Crystal	Space group	Method	Net magnetic moment [μB/atom]
KCaAs	P4/nmm	HSEsol	0.00
4H-BaCrO3	P63/mmc	r²SCAN+U	0.40
Ni3Li2I2O12	R-3	r2SCAN	0.00
SnP2Se2S4	P1	rev-vdW-DF2	0.00